First-principles data

dissociative attachment process e + GeFI2 → I⁻ + GeFI in the gas phase | r²SCAN-D4//ωB97X-D3(BJ) (remark: not checked against measurements) | thermochemical threshold energy at 0 K: -1.95 eV
amorphous SiO2 with 4.1 OH groups/nm², N atom (in a molecule with no bond to the surface; bonded to H and 2 C) of intact adsorbed pyrrole, coverage 0.69 per nm² | PBEsol ΔSCF on r²SCAN+rVV10 geometries (remark: its lab check passed, but had no case like this; one small patch, and a learned potential made the glass; the surface is metastable, as it has a lower form) | core-level N 1s binding energy (from the vacuum level of the adsorbate-free surface, calibrated to one measured line): 406.10 eV
Si0.5Ge0.5(100)-2×1 surface with one chlorine atom bonded to each end of every dimer, reaction Cl* + SiH4 → H* + SiH3Cl, 1.22 nm² cell, gas at 10 Pa | transition-state theory on rev-vdW-DF2//r²SCAN+rVV10 (remark: this method missed its lab check on sticking probabilities; one random arrangement of the alloy) | Arrhenius activation energy of the reaction from the adsorbed state (250 °C): 1.20 eV | log10 of the rate constant of the reaction from the adsorbed state in s⁻¹ (250 °C): -1.0 | log10 of the reverse rate constant in s⁻¹ (250 °C): 1.3 | log10 of the reaction probability per collision (250 °C): -13.8
rutile TiO2 (101)[010] symmetric tilt grain boundary | DFT (PBEsol) (remark: from thin grains and few k-points, so it can be tenths of an eV off; may depend on the cell's size; a lower structure may exist) | highest occupied level relative to the bulk valence band maximum: -0.06 eV | lowest empty level relative to the bulk conduction band minimum: 0.07 eV